Computed values

[HSEsol] Y2HfN2 (C2/m, No. 12): computed E_gap = 0.0 eV
[HISS] CoNiCuAl2 (P3m1, No. 156) (remark: without LO-TO splitting): highest Γ-point phonon frequency = 396 cm⁻¹
[rVV10] oxygen difluoride (I41/amd, No. 141), at 2 gigapascals (remark: doubtful: two programs disagree under rVV10): computed min. direct gap = 2.324 eV
[hybrid DFT (HSE06)] Cd4LaY (F-43m, No. 216): heat of formation = -0.4 eV atom⁻¹